Computed values

When HgIn2S4 in I-4 is calculated with r²SCAN+rVV10, the formation enthalpy is -0.60 eV atom⁻¹.
We ran r²SCAN on Ag6SnBi in Pmm2 and found that its net magnetization is 0.00 μB/atom.
We ran r²SCAN on Na$_7$CN$_2$ in R$\bar{3}$m and found that its volume per atom is 28.0 Å³ per atom.
When BiNbO$_4$ (bismuth niobate) in P$\bar{1}$ is calculated with r²SCAN, the formation enthalpy is -2.30 eV atom⁻¹.